First-principles data

Crystal, Symmetry, System, Functional, Remark, Result, experiment
MgCu2Ga, "P4/mmm, #123", strained +2.4% in shear between [100] and [001], HSE, -, frequency of the lowest Γ-point optical mode (negative values denote imaginary frequencies) 77.41 cm^-1, -
La2Zn2Al4SiGe, "Amm2, #38", -, GGA-PBEsol, -, cell length a 5.953 Å; b 5.957 Å; lattice constant c 10.83 Å; mass density 5.338 g/cm^3; mean nearest-neighbour distance 2.622 Å, -
Hf4S3Se3Te2, "P3m1, #156", -, rVV10, -, frequency of the lowest Γ-point optical mode (negative values denote imaginary frequencies) 11.48 cm^-1, -
D022 niobium trialuminide, -, -, GGA-PBEsol, -, Θ_D (elastic) 643.0 K, -
Cs2YLuS4, "P-3m1, #164", -, r²SCAN, -, heat of formation -2.14 eV atom⁻¹, -
LiCdInSe3, "Cm, #8", -, r²SCAN, -, theoretical band gap 1.55 eV, -
SrCaS2O8, R-3, -, HSE, -, theoretical band gap 8.10 eV, -
MgZr3N, Pmmm, -2.4% biaxial strain in the (100) plane, PET-OMAD-S (machine-learned potential), -, frequency of the lowest Γ-point optical mode (negative values denote imaginary frequencies) 140.3 cm^-1, -
AgTl2AlF6, "Fm-3m, #225", -, HSE, -, theoretical lowest direct band-gap energy E_dir 5.024 eV, -
Au2AgCu, "P4/mmm, #123", -, r²SCAN-L, -, electronic DOS in a window of about ±0.2 eV centered on the Fermi energy 0.278 states/eV per atom; average v_F 10.91 10⁵ m/s, -
Zn2GeO4, Cmc21, -, LDA, -, theoretical band gap 1.42 eV, Zn2GeO4 (R-3): band gap = 4.68 eV
Ti2Rh, "I4/mmm, #139", -0.5% biaxial strain parallel to (100), r²SCAN+D3(BJ)-ATM, -, mean atomic volume 15.0 Å³ per atom, -
MgAl2Se4, P-42m, -, EV93, -, electron band mass 0.26 m0, -
NaAg2ScCl6, "R3, #146", -, GGA-PBEsol, -, frequency of the lowest Γ-point optical mode (negative values denote imaginary frequencies) 36.39 cm^-1; average high-frequency dielectric constant 3.892; long-wavelength index of refraction (isotropic average) 1.973; birefringence (n_e − n_o) -0.033, -
La4RuCu, "Cmmm, #65", -, mBEEF, doubtful: it includes the strain energy of another functional's geometry, heat of formation -0.17 eV atom⁻¹, -
MgYZnGa, F-43m, on the lattice of MgYAuGa, GGA-PBEsol, -, electronic DOS in a window of about ±0.2 eV centered on the Fermi energy 0.240 states/eV per atom; average v_F 5.708 10⁵ m/s; polarization-averaged intraband plasma energy 4.269 eV; direction-averaged ρλ 20.32 10⁻¹⁶ Ω m², -
Pd3S2, "R32, #155", -, HSE, -, mean atomic volume 17.1 Å³ per atom, -
LaPtIn3, I4mm, -, rVV10, doubtful: it includes the strain energy of another functional's geometry, heat of formation -0.55 eV atom⁻¹, -
K2Mg2PBi, "P4mm, #99", -, r²SCAN, -, "frequency of the lowest Γ-point optical mode (negative values denote imaginary frequencies) 80.35 cm^-1; mean phonon thermal conductivity κ_ph at a temperature of 300 K 2.352 W/(m·K); lattice thermal conductivity κ_⊥ (normal to c) at 300 K 2.974 W/(m·K); c-axis lattice thermal conductivity at 300 K 1.108 W/(m·K); mean phonon thermal conductivity κ_ph at 300 K, excluding phonon-isotope scattering 2.369 W/(m·K)", -
In2TiF6, "C2/m, #12", -, r²SCAN, doubtful: it relaxed to a cell whose proportions differ from the given one's by over 8%, mean atomic volume 18.0 Å³ per atom, -
Ru2NiAl3, "P-3m1, #164", -, LDA, -, mean atomic volume 12.4 Å³ per atom, -
K2YBiS4, "P2/m, #10", -, GGA-PBEsol, -, static k value 18.4, -
Sr2La4Pd3Pt3, "I4/mmm, #139", -, PET-MAD-S 1.6 (machine-learned potential), -, Hill shear modulus 17.08 GPa; polycrystalline Young's modulus (Hill) 46.92 GPa; C11 82.95 GPa; C12 54.17 GPa; C13 43.99 GPa; C33 106.6 GPa, -
AgBC4N4 (silver tetracyanoborate), "P-43m, #215", -3% [001] uniaxial strain, LDA, -, average high-frequency dielectric constant 2.534; long-wavelength index of refraction (isotropic average) 1.592; birefringence (n_e − n_o) -0.020, -